NbGeC2 in P3m1, no. 156, constrained to the NbSiC2 lattice / DFT-r2SCAN / mean nearest-neighbour distance 1.978 Å / avg. NN distance at the Ge site (4 neighbors) 1.957 Å
intermetallic Ru13Ir3 in P4/mmm, no. 123, constrained to the Fe13Ir3 lattice / DFT-r2SCAN / mean nearest-neighbour distance 2.515 Å / mean first-shell distance ⟨R⟩ for the Ru site 2.652 Å